Simulation summary

(NH4)2VOF4·H2O (P21/c)
functional: r2SCAN+U+rVV10
spontaneous magnetization: 0.073 T

Bi₅Pt (Cm)
functional: r2SCAN+rVV10
N_5d(EF) of Pt in states/(eV·Pt atom): 0.16
N_6s(EF) of Bi in states/(eV·Bi atom): 0.021
N_6p(EF) of Bi in states/(eV·Bi atom): 0.35

PtYbSi (Pnma)
functional: DFT-r2SCAN
ρλ product along the least favorable axis: 30.0 ×10⁻¹⁶ Ω m²

C₃H₁₀CuO₈ (P1̄)
functional: r2SCAN+rVV10
fully spin-polarised energy range at the top of the valence band: 0.28 eV
absolute difference between majority- and minority-spin CBM energies: 2.96 eV

C₉H₁₃N₅O₅ (P2₁)
functional: r2SCAN+rVV10 shifted to the HSE06 gap
photon energy hν at the 1 per micron onset of direct absorption: 3.60 eV
computed absorption onset relative to the band gap: 0.02 eV
photon energy hν at the 10 per micron onset of direct absorption: 4.22 eV
direct optical absorption coefficient α at λ = 589 nm: 0.00 per μm
ideal solar cell efficiency η (thickness L = 0.5 μm, direct absorption): 0.6 %

Ca₂SI₂ (R3̄m)
functional: r2SCAN+rVV10
energy spacing of the two uppermost valence bands: 0.00 eV

Ba3In2Ga2 (Immm)
functional: DFT-r2SCAN
E_form: -0.55 eV/atom

RbAcPd6O8 (Pm-3)
functional: DFT-r2SCAN
volume: 13.1 Å^3/atom

MgAg2ZnIn (P3m1)
functional: DFT-r2SCAN
minimum silver–indium bond distance d_min: 2.67 angstrom
minimum magnesium–silver bond distance d_min: 2.69 angstrom
minimum silver–zinc bond distance d_min: 2.72 angstrom

CuTeSe₄ (P2/c)
functional: r2SCAN+rVV10
unscreened Drude plasma energy: 1.89 eV
lowest principal unscreened plasma frequency: 1.67 eV
lowest-energy plasmon: 19.14 eV
solar absorptance at zero transmittance: 53 %
luminous transmittance of a 10 nm thick film: 28 %
spectral width of the hyperbolic regime: 0.00 eV

Y3SeBr4Cl3 (P3m1)
functional: r2SCAN+rVV10
magnitude of e²qQ/h at the Cl site: 10.2 MHz
position of the highest-frequency peak in the chlorine NQR spectrum: 5.33 MHz

ZnPd₄Sc₅ (P4/mmm)
functional: DFT-r2SCAN
electronic DOS at the Fermi energy: 0.70 per eV per atom

ZnHg₂F₈ (P1̄)
functional: r2SCAN+rVV10 shifted to the HSE06 gap
RI (long-wavelength limit): 2.41
clamped-ion dielectric permittivity ε(∞): 5.80
index of refraction at 589 nm: 3.70
birefringence Δn at long wavelengths: 1.197
birefringence (λ = 589 nm): 2.240
photon energy hν at the 1 per micron onset of direct absorption: 1.82 eV

Rh₂SiAs (Pmn2₁)
functional: DFT-r2SCAN
ρλ product along the least favorable axis: 61.5 ×10⁻¹⁶ Ω m²

In₄Pd₂MgLa (Amm2)
functional: DFT-r2SCAN
unscreened Drude plasma energy: 3.74 eV
lowest principal unscreened plasma frequency: 3.51 eV
lowest-energy plasmon: 11.99 eV
plasmonic quality factor −ε1/ε2 at 633 nm: 0.23
solar absorptance at zero transmittance: 38 %
luminous transmittance of a 10 nm thick film: 23 %

Ga₂Nb₂Zr (P4/mbm)
functional: DFT-r2SCAN
ε2 at 3 eV excluding the intraband (Drude) term: 16
ε2 at 5 eV excluding the intraband (Drude) term: 10

Au₂TbSi₂ (I4/mmm)
functional: DFT-r2SCAN
color coordinate L*: 76
a* value: -1
b*: -1
CIELAB chroma: 1

VZrCa₂O₆ (P2₁/c)
functional: r2SCAN+U
volume: 11.8 Å^3/atom

Zr₂Gd₂O₅Se₂ (I4/mmm)
functional: DFT-r2SCAN
oxygen 2p occupation number per atom: 4.9
centre of gravity of the occupied O 2p states with respect to the top of the valence band: -4.27 eV
selenium 4p occupation number per atom: 4.7
centre of gravity of the occupied Se 4p states with respect to the top of the valence band: -1.76 eV

SrAg5Te4 (Immm)
functional: r2SCAN+rVV10
color coordinate L*: 58
a* value: 1
b*: -7
CIELAB chroma: 7

GaMn₂Sc₆ (Immm)
functional: DFT-r2SCAN
nearest-neighbour Mn–Mn distance: 2.45 angstrom
minimum scandium–manganese bond distance d_min: 2.64 angstrom
minimum scandium–gallium bond distance d_min: 2.91 angstrom

Au₁₀CaSr (Pmmm)
functional: DFT-r2SCAN
color coordinate L*: 81
a* value: 7
b*: 10
CIELAB chroma: 13

HfAuN (Pmmn)
functional: DFT-r2SCAN
elastic modulus c11: 211 GPa
elastic modulus c12: 198 GPa
elastic modulus c13: 87.1 GPa
elastic modulus c22: 266 GPa
elastic modulus c23: 114 GPa
elastic modulus c33: 149 GPa

Hf2Be2Tl (Cmmm)
functional: DFT-r2SCAN
number of electrons outside the atoms per formula unit: 1.58